Calculated properties

Formula	Space group	Functional	Remark	Formation energy referenced to the R-3 phases of SrB2PbS6 and SrB2SnS6 [meV atom⁻¹]
B4PbS12SnSr2	P-1	BEEF-vdW	doubtful: it includes the strain energy of another functional's geometry	0.074